[LAK with a full core hole on r²SCAN geometries] amorphous InGaO_x (In/Ga = 3/1), O atom (neighbours In at 2.12 Å (which has 6 O), In at 2.17 Å (6 O), In at 2.20 Å (5 O), In at 2.24 Å (7 O)), quenched structure 6, no defects, broadening of 1 eV, energy axis shifted so the ZnO peak matches experiment (remark: such values missed their lab check; a learned potential made the glass): leading-edge position of the O K-edge XAS at σ_abs = 0.25 Mb = 531.87 eV, intensity-weighted mean energy of the O K-edge absorption (528–548 eV) = 538.34 eV, location of the 1st of 3 maxima in the O K-edge absorption cross-section = 533.7 eV, hν at the 2nd of 3 O K-edge absorption maxima = 538.2 eV, E_peak (O K-edge absorption, peak 3 of 3) = 540.0 eV
[r²SCAN with half a core hole] amorphous In-Zn oxide (In:Zn = 5:1), O atom (neighbours In at 2.07 Å (which has 6 O), In at 2.07 Å (6 O), In at 2.15 Å (6 O)), defect-free, quenched sample 2, 1 eV broadening, energy scale calibrated to ZnO's measured peak (remark: such values missed their lab check; a learned potential made the glass): leading-edge position of the O K-edge XAS at σ_abs = 0.25 Mb = 531.35 eV, intensity-weighted mean energy of the O K-edge absorption (528–548 eV) = 538.09 eV, location of the 1st of 4 maxima in the O K-edge absorption cross-section = 534.0 eV, hν at the 2nd of 4 O K-edge absorption maxima = 537.5 eV, E_peak (O K-edge absorption, peak 3 of 4) = 543.0 eV, position of the 4th of 4 absorption peaks at the O K edge = 545.8 eV
[LAK with a full core hole on r²SCAN geometries] InGaZnO4 quenched into the amorphous state at 3 K ps⁻¹, O atom (neighbours Ga at 1.81 Å (which has 4 O), Ga at 1.89 Å (4 O), In at 2.15 Å (6 O)), quenched structure 5, no defects, broadening of 1 eV, energy axis shifted so the ZnO peak matches experiment (remark: such values missed their lab check; a learned potential made the glass): leading-edge position of the O K-edge XAS at σ_abs = 0.25 Mb = 532.58 eV, intensity-weighted mean energy of the O K-edge absorption (528–548 eV) = 538.60 eV, location of the 1st of 4 maxima in the O K-edge absorption cross-section = 534.4 eV, hν at the 2nd of 4 O K-edge absorption maxima = 536.3 eV, E_peak (O K-edge absorption, peak 3 of 4) = 538.6 eV, position of the 4th of 4 absorption peaks at the O K edge = 544.6 eV
[r²SCAN with half a core hole] amorphous InZnO_x (In/Zn = 2/1), O atom (neighbours Zn at 1.96 Å (which has 5 O), In at 2.07 Å (5 O), In at 2.25 Å (6 O), In at 2.30 Å (6 O)), quenched structure 5, no defects, broadening of 1 eV, energy axis shifted so the ZnO peak matches experiment (remark: such values missed their lab check; a learned potential made the glass): leading-edge position of the O K-edge XAS at σ_abs = 0.25 Mb = 531.50 eV, intensity-weighted mean energy of the O K-edge absorption (528–548 eV) = 538.55 eV, location of the 1st of 4 maxima in the O K-edge absorption cross-section = 534.8 eV, hν at the 2nd of 4 O K-edge absorption maxima = 538.8 eV, E_peak (O K-edge absorption, peak 3 of 4) = 542.8 eV, position of the 4th of 4 absorption peaks at the O K edge = 545.2 eV
[LAK with a full core hole on r²SCAN geometries] amorphous GaZnO_x (Ga/Zn = 2/1), O atom (neighbours Ga at 1.82 Å (which has 4 O), Ga at 1.89 Å (5 O), Ga at 2.00 Å (5 O)), quenched structure 8, no defects, broadening of 1 eV, energy axis shifted so the ZnO peak matches experiment (remark: such values missed their lab check; a learned potential made the glass): leading-edge position of the O K-edge XAS at σ_abs = 0.25 Mb = 532.14 eV, intensity-weighted mean energy of the O K-edge absorption (528–548 eV) = 539.34 eV, location of the 1st of 3 maxima in the O K-edge absorption cross-section = 534.4 eV, hν at the 2nd of 3 O K-edge absorption maxima = 538.1 eV, E_peak (O K-edge absorption, peak 3 of 3) = 540.6 eV
[r²SCAN with a full core hole] amorphous In-Ga-Zn oxide (In:Ga:Zn = 3:2:1), O atom (neighbours Zn at 2.00 Å (which has 4 O), In at 2.08 Å (5 O), In at 2.23 Å (6 O), In at 2.27 Å (6 O)), defect-free, quenched sample 7, 1 eV broadening, energy scale calibrated to ZnO's measured peak (remark: such values missed their lab check; a learned potential made the glass): leading-edge position of the O K-edge XAS at σ_abs = 0.25 Mb = 531.82 eV, intensity-weighted mean energy of the O K-edge absorption (528–548 eV) = 538.29 eV, location of the 1st of 4 maxima in the O K-edge absorption cross-section = 533.4 eV, hν at the 2nd of 4 O K-edge absorption maxima = 537.8 eV, E_peak (O K-edge absorption, peak 3 of 4) = 539.7 eV, position of the 4th of 4 absorption peaks at the O K edge = 543.4 eV
[r²SCAN with half a core hole] amorphous In-Zn oxide (In:Zn = 1:5), O atom (of a hydroxyl; neighbours Zn at 2.04 Å (which has 4 O), Zn at 2.13 Å (4 O), Zn at 2.17 Å (5 O); H at 0.975 Å; 0.97 Å from the defect) at interstitial H (charge +1; as a hydroxyl; nearest metals Zn at 2.4 Å, Zn at 2.4 Å, Zn at 2.5 Å, Zn at 2.8 Å and Zn at 2.8 Å), 1 eV broadening, energy scale calibrated to ZnO's measured peak (remark: such values missed their lab check; a learned potential made the glass): leading-edge position of the O K-edge XAS at σ_abs = 0.25 Mb = 533.49 eV, intensity-weighted mean energy of the O K-edge absorption (528–548 eV) = 539.76 eV, location of the 1st of 2 maxima in the O K-edge absorption cross-section = 536.6 eV, hν at the 2nd of 2 O K-edge absorption maxima = 538.7 eV
[r²SCAN with a full core hole] a-In–Ga–Zn–O with cation ratio In:Ga:Zn = 2:1:3, O atom (neighbours Ga at 1.84 Å (which has 4 O), Zn at 2.01 Å (3 O), Zn at 2.07 Å (4 O), In at 2.23 Å (6 O); 2.29 Å from the defect) at an O vacancy (charge +2; the missing O was bonded to 1 Ga and 2 Zn; nearest metals Zn at 2.0 Å, Ga at 2.4 Å, Zn at 2.7 Å, Zn at 2.8 Å and Ga at 3.3 Å), broadening width 1 eV, energies corrected to reproduce the experimental peak in ZnO (remark: such values missed their lab check; a learned potential made the glass; includes a lasting rearrangement of the glass): leading-edge position of the O K-edge XAS at σ_abs = 0.25 Mb = 532.26 eV, intensity-weighted mean energy of the O K-edge absorption (528–548 eV) = 538.60 eV, location of the 1st of 2 maxima in the O K-edge absorption cross-section = 533.6 eV, hν at the 2nd of 2 O K-edge absorption maxima = 537.6 eV
[r²SCAN with a full core hole] amorphous InZnO_x (In/Zn = 1/2), O atom (neighbours Zn at 1.96 Å (which has 4 O), Zn at 2.09 Å (4 O), In at 2.19 Å (6 O), In at 2.21 Å (6 O)), quenched structure 3, no defects, broadening of 1 eV, energy axis shifted so the ZnO peak matches experiment (remark: such values missed their lab check; a learned potential made the glass): leading-edge position of the O K-edge XAS at σ_abs = 0.25 Mb = 531.85 eV, intensity-weighted mean energy of the O K-edge absorption (528–548 eV) = 538.45 eV, location of the 1st of 2 maxima in the O K-edge absorption cross-section = 534.0 eV, hν at the 2nd of 2 O K-edge absorption maxima = 538.6 eV
[r²SCAN with half a core hole] amorphous InGaO_x (In/Ga = 1/5), O atom (of a hydroxyl; neighbours Ga at 1.86 Å (which has 5 O), In at 2.26 Å (6 O); H at 0.982 Å; 0.98 Å from the defect) at interstitial H (charge +1; as a hydroxyl; nearest metals Ga at 2.3 Å, Ga at 2.5 Å, Ga at 2.7 Å, In at 2.9 Å and In at 3.1 Å), broadening width 1 eV, energies corrected to reproduce the experimental peak in ZnO (remark: such values missed their lab check; a learned potential made the glass): leading-edge position of the O K-edge XAS at σ_abs = 0.25 Mb = 533.70 eV, intensity-weighted mean energy of the O K-edge absorption (528–548 eV) = 540.44 eV, X-ray energy at which the O K-edge absorption has its only peak = 540.8 eV
[LAK with a full core hole on r²SCAN geometries] amorphous GaZnO_x (Ga/Zn = 1/2), O atom (neighbours Ga at 1.83 Å (which has 4 O), Zn at 1.94 Å (4 O), Zn at 2.01 Å (4 O)), quenched structure 6, no defects, broadening of 1 eV, energy axis shifted so the ZnO peak matches experiment (remark: such values missed their lab check; a learned potential made the glass): leading-edge position of the O K-edge XAS at σ_abs = 0.25 Mb = 531.86 eV, intensity-weighted mean energy of the O K-edge absorption (528–548 eV) = 538.55 eV, location of the 1st of 4 maxima in the O K-edge absorption cross-section = 534.1 eV, hν at the 2nd of 4 O K-edge absorption maxima = 536.7 eV, E_peak (O K-edge absorption, peak 3 of 4) = 540.7 eV, position of the 4th of 4 absorption peaks at the O K edge = 546.1 eV
[LAK with a full core hole on r²SCAN geometries] amorphous InGaO_x (In/Ga = 1/2), O atom (of a hydroxyl; neighbours Ga at 1.87 Å (which has 4 O), Ga at 2.20 Å (5 O), Ga at 2.31 Å (5 O); H at 1.008 Å; 1.01 Å from the defect) at interstitial H (charge +1; as a hydroxyl; nearest metals Ga at 2.2 Å, Ga at 2.4 Å, Ga at 2.7 Å, Ga at 2.7 Å and Ga at 2.8 Å), broadening width 1 eV, energies corrected to reproduce the experimental peak in ZnO (remark: such values missed their lab check; a learned potential made the glass; includes a lasting rearrangement of the glass): leading-edge position of the O K-edge XAS at σ_abs = 0.25 Mb = 534.09 eV, intensity-weighted mean energy of the O K-edge absorption (528–548 eV) = 539.65 eV, location of the 1st of 2 maxima in the O K-edge absorption cross-section = 536.1 eV, hν at the 2nd of 2 O K-edge absorption maxima = 539.0 eV
[r²SCAN with a full core hole] a-In–Ga–Zn–O with cation ratio In:Ga:Zn = 1:3:6, O atom (neighbours Zn at 1.92 Å (which has 4 O), Zn at 2.03 Å (5 O), Zn at 2.08 Å (4 O), In at 2.24 Å (6 O)), quenched structure 5, no defects, broadening of 1 eV, energy axis shifted so the ZnO peak matches experiment (remark: such values missed their lab check; a learned potential made the glass): leading-edge position of the O K-edge XAS at σ_abs = 0.25 Mb = 531.85 eV, intensity-weighted mean energy of the O K-edge absorption (528–548 eV) = 538.32 eV, location of the 1st of 2 maxima in the O K-edge absorption cross-section = 534.0 eV, hν at the 2nd of 2 O K-edge absorption maxima = 537.9 eV
[LAK with a full core hole on r²SCAN geometries] amorphous Ga2O3, O atom (of a hydroxyl; neighbours Ga at 1.88 Å (which has 4 O), Ga at 1.96 Å (6 O); H at 0.978 Å; 0.98 Å from the defect) at interstitial H (charge +1; as a hydroxyl; nearest metals Ga at 2.4 Å, Ga at 2.5 Å, Ga at 2.5 Å, Ga at 2.6 Å and Ga at 3.0 Å), 1 eV broadening, energy scale calibrated to ZnO's measured peak (remark: such values missed their lab check; a learned potential made the glass): leading-edge position of the O K-edge XAS at σ_abs = 0.25 Mb = 534.47 eV, intensity-weighted mean energy of the O K-edge absorption (528–548 eV) = 539.86 eV, location of the 1st of 2 maxima in the O K-edge absorption cross-section = 536.7 eV, hν at the 2nd of 2 O K-edge absorption maxima = 540.8 eV
[r²SCAN with a full core hole] a-In–Ga–Zn–O with cation ratio In:Ga:Zn = 2:3:1, mean spectrum of 8 random O atoms, quenched structure 1, no defects, broadening of 1 eV, energy axis shifted so the ZnO peak matches experiment (remark: such values missed their lab check; a learned potential made the glass): leading-edge position of the O K-edge XAS at σ_abs = 0.25 Mb = 532.18 eV, intensity-weighted mean energy of the O K-edge absorption (528–548 eV) = 538.63 eV, X-ray energy at which the O K-edge absorption has its only peak = 534.8 eV
[r²SCAN with a full core hole] a-In–Ga–Zn–O with cation ratio In:Ga:Zn = 1:3:2, O atom (neighbours Ga at 1.91 Å (which has 4 O), Zn at 1.96 Å (4 O), Zn at 2.11 Å (4 O), In at 2.20 Å (5 O); 2.18 Å from the defect) at an O vacancy (charge +2; the missing O was bonded to 3 Ga and 1 Zn; nearest metals Ga at 2.1 Å, Ga at 2.3 Å, Ga at 2.3 Å, Zn at 2.4 Å and Ga at 3.0 Å), broadening width 1 eV, energies corrected to reproduce the experimental peak in ZnO (remark: such values missed their lab check; a learned potential made the glass): leading-edge position of the O K-edge XAS at σ_abs = 0.25 Mb = 532.14 eV, intensity-weighted mean energy of the O K-edge absorption (528–548 eV) = 538.63 eV, location of the 1st of 3 maxima in the O K-edge absorption cross-section = 534.4 eV, hν at the 2nd of 3 O K-edge absorption maxima = 537.0 eV, E_peak (O K-edge absorption, peak 3 of 3) = 543.9 eV
[r²SCAN with a full core hole] a-In–Ga–Zn–O with cation ratio In:Ga:Zn = 1:1:2, O atom (neighbours Zn at 1.88 Å (which has 4 O), Zn at 1.98 Å (4 O), Zn at 2.01 Å (4 O), In at 2.27 Å (5 O)), quenched structure 7, no defects, broadening of 1 eV, energy axis shifted so the ZnO peak matches experiment (remark: such values missed their lab check; a learned potential made the glass): leading-edge position of the O K-edge XAS at σ_abs = 0.25 Mb = 531.67 eV, intensity-weighted mean energy of the O K-edge absorption (528–548 eV) = 538.84 eV, location of the 1st of 5 maxima in the O K-edge absorption cross-section = 533.3 eV, hν at the 2nd of 5 O K-edge absorption maxima = 535.6 eV, E_peak (O K-edge absorption, peak 3 of 5) = 538.5 eV, position of the 4th of 5 absorption peaks at the O K edge = 542.9 eV
[LAK with a full core hole on r²SCAN geometries] amorphous InGaO_x (In/Ga = 1/1), O atom (neighbours Ga at 1.84 Å (which has 4 O), Ga at 1.88 Å (3 O), In at 2.17 Å (6 O); 2.49 Å from the defect) at an O vacancy (charge 0; the missing O was bonded to 1 In and 2 Ga; nearest metals Ga at 1.5 Å, In at 1.6 Å, Ga at 2.6 Å, Ga at 3.3 Å and In at 3.4 Å), broadening width 1 eV, energies corrected to reproduce the experimental peak in ZnO (remark: such values missed their lab check; a learned potential made the glass): leading-edge position of the O K-edge XAS at σ_abs = 0.25 Mb = 532.18 eV, intensity-weighted mean energy of the O K-edge absorption (528–548 eV) = 538.78 eV, location of the 1st of 2 maxima in the O K-edge absorption cross-section = 534.3 eV, hν at the 2nd of 2 O K-edge absorption maxima = 539.3 eV
[LAK with a full core hole on r²SCAN geometries] amorphous In-Zn oxide (In:Zn = 1:3), O atom (neighbours Zn at 1.92 Å (which has 4 O), Zn at 1.93 Å (4 O), In at 2.06 Å (5 O), Zn at 2.32 Å (4 O); 3.52 Å from the defect) at an O vacancy (charge +2; the missing O was bonded to 2 In and 1 Zn; nearest metals In at 2.4 Å, In at 2.4 Å, Zn at 2.7 Å, Zn at 3.0 Å and Zn at 3.4 Å), 1 eV broadening, energy scale calibrated to ZnO's measured peak (remark: such values missed their lab check; a learned potential made the glass): leading-edge position of the O K-edge XAS at σ_abs = 0.25 Mb = 531.59 eV, intensity-weighted mean energy of the O K-edge absorption (528–548 eV) = 538.48 eV, location of the 1st of 3 maxima in the O K-edge absorption cross-section = 533.9 eV, hν at the 2nd of 3 O K-edge absorption maxima = 536.7 eV, E_peak (O K-edge absorption, peak 3 of 3) = 540.6 eV
[LAK with a full core hole on r²SCAN geometries] amorphous In-Ga-Zn oxide (In:Ga:Zn = 1:2:1), O atom (neighbours Ga at 1.85 Å (which has 4 O), Ga at 1.86 Å (4 O), Zn at 2.00 Å (4 O); 3.36 Å from the defect) at an O vacancy (charge +2; the missing O was bonded to 2 Ga and 1 Zn; nearest metals Zn at 2.1 Å, Ga at 2.3 Å, Ga at 2.9 Å, Ga at 3.0 Å and Zn at 3.7 Å), 1 eV broadening, energy scale calibrated to ZnO's measured peak (remark: such values missed their lab check; a learned potential made the glass): leading-edge position of the O K-edge XAS at σ_abs = 0.25 Mb = 532.34 eV, intensity-weighted mean energy of the O K-edge absorption (528–548 eV) = 538.66 eV, location of the 1st of 3 maxima in the O K-edge absorption cross-section = 534.8 eV, hν at the 2nd of 3 O K-edge absorption maxima = 537.9 eV, E_peak (O K-edge absorption, peak 3 of 3) = 544.0 eV
[r²SCAN with half a core hole] amorphous In-Ga-Zn oxide (In:Ga:Zn = 3:1:1), O atom (neighbours In at 2.14 Å (which has 6 O), In at 2.20 Å (6 O), In at 2.20 Å (5 O), In at 2.24 Å (6 O)), defect-free, quenched sample 6, 1 eV broadening, energy scale calibrated to ZnO's measured peak (remark: such values missed their lab check; a learned potential made the glass): leading-edge position of the O K-edge XAS at σ_abs = 0.25 Mb = 531.71 eV, intensity-weighted mean energy of the O K-edge absorption (528–548 eV) = 538.07 eV, location of the 1st of 2 maxima in the O K-edge absorption cross-section = 533.9 eV, hν at the 2nd of 2 O K-edge absorption maxima = 538.6 eV
[r²SCAN with a full core hole] amorphous InZnO_x (In/Zn = 1/1), O atom (neighbours Zn at 1.99 Å (which has 4 O), In at 2.13 Å (5 O), In at 2.14 Å (5 O), In at 2.15 Å (5 O); 2.81 Å from the defect) at an O vacancy (charge +2; the missing O was bonded to 3 In and 1 Zn; nearest metals In at 2.0 Å, Zn at 2.2 Å, In at 2.4 Å, In at 2.5 Å and In at 3.5 Å), broadening width 1 eV, energies corrected to reproduce the experimental peak in ZnO (remark: such values missed their lab check; a learned potential made the glass): leading-edge position of the O K-edge XAS at σ_abs = 0.25 Mb = 532.16 eV, intensity-weighted mean energy of the O K-edge absorption (528–548 eV) = 538.17 eV, location of the 1st of 2 maxima in the O K-edge absorption cross-section = 533.5 eV, hν at the 2nd of 2 O K-edge absorption maxima = 535.6 eV
[r²SCAN with half a core hole] amorphous GaZnO_x (Ga/Zn = 1/5), O atom (neighbours Zn at 1.91 Å (which has 4 O), Zn at 1.92 Å (4 O), Zn at 2.06 Å (4 O), Zn at 2.08 Å (5 O)), quenched structure 5, no defects, broadening of 1 eV, energy axis shifted so the ZnO peak matches experiment (remark: such values missed their lab check; a learned potential made the glass): leading-edge position of the O K-edge XAS at σ_abs = 0.25 Mb = 531.74 eV, intensity-weighted mean energy of the O K-edge absorption (528–548 eV) = 538.88 eV, location of the 1st of 2 maxima in the O K-edge absorption cross-section = 537.0 eV, hν at the 2nd of 2 O K-edge absorption maxima = 539.1 eV
[LAK with a full core hole on r²SCAN geometries] a-In–Ga–Zn–O with cation ratio In:Ga:Zn = 1:1:4, O atom (neighbours Ga at 1.83 Å (which has 4 O), Zn at 1.93 Å (4 O), Zn at 1.94 Å (4 O)), quenched structure 5, no defects, broadening of 1 eV, energy axis shifted so the ZnO peak matches experiment (remark: such values missed their lab check; a learned potential made the glass): leading-edge position of the O K-edge XAS at σ_abs = 0.25 Mb = 532.10 eV, intensity-weighted mean energy of the O K-edge absorption (528–548 eV) = 538.68 eV, location of the 1st of 3 maxima in the O K-edge absorption cross-section = 534.9 eV, hν at the 2nd of 3 O K-edge absorption maxima = 540.7 eV, E_peak (O K-edge absorption, peak 3 of 3) = 547.3 eV
[r²SCAN with a full core hole] a-In–Ga–Zn–O with cation ratio In:Ga:Zn = 2:1:1, O atom (neighbours Ga at 1.86 Å (which has 4 O), Zn at 2.04 Å (5 O), In at 2.18 Å (6 O), In at 2.46 Å (6 O)), quenched structure 7, no defects, broadening of 1 eV, energy axis shifted so the ZnO peak matches experiment (remark: such values missed their lab check; a learned potential made the glass): leading-edge position of the O K-edge XAS at σ_abs = 0.25 Mb = 531.89 eV, intensity-weighted mean energy of the O K-edge absorption (528–548 eV) = 538.32 eV, X-ray energy at which the O K-edge absorption has its only peak = 537.8 eV
[LAK with a full core hole on r²SCAN geometries] a-In–Ga–Zn–O with cation ratio In:Ga:Zn = 2:1:2, O atom (neighbours Ga at 1.90 Å (which has 4 O), Zn at 2.02 Å (4 O), In at 2.13 Å (5 O), In at 2.32 Å (5 O); 1.67 Å from the defect) at an O vacancy (charge +2; the missing O was bonded to 2 In, 1 Ga and 1 Zn; nearest metals Ga at 1.6 Å, Zn at 2.1 Å, In at 2.6 Å, In at 2.8 Å and Zn at 3.4 Å), broadening width 1 eV, energies corrected to reproduce the experimental peak in ZnO (remark: such values missed their lab check; a learned potential made the glass): leading-edge position of the O K-edge XAS at σ_abs = 0.25 Mb = 531.97 eV, intensity-weighted mean energy of the O K-edge absorption (528–548 eV) = 538.71 eV, location of the 1st of 4 maxima in the O K-edge absorption cross-section = 534.1 eV, hν at the 2nd of 4 O K-edge absorption maxima = 538.9 eV, E_peak (O K-edge absorption, peak 3 of 4) = 544.1 eV, position of the 4th of 4 absorption peaks at the O K edge = 546.6 eV